Calculated properties

crystal	space group	system	theory	ionization energy [eV]	experimental value
tetragonal NaGaSe2	I4/mcm	(110) face	r2SCAN+rVV10	4.25	-
monoclinic SiPN3	P21	(10-1) face	r2SCAN	7.04	-
Y2O2(O2)	C2/m	(11-1) surface	r2SCAN	5.34	-
orthorhombic BiScSe3	Pnma	(001) face	r2SCAN+rVV10	5.71	-
monoclinic Cs2SiO2S	C2/m	(11-1) face	r2SCAN+rVV10	3.63	-
SrAlIO6	P-31c	(0001) surface	r2SCAN	4.33	-
orthorhombic CsAsCl4	Pbcm	(100) face	r2SCAN	6.46	-
rock-salt BaSe	Fm-3m	(100) face	r2SCAN	4.45	BaSe (cubic, Fm-3m): ionisation energy = 4.7 eV (298 K, photoelectric threshold)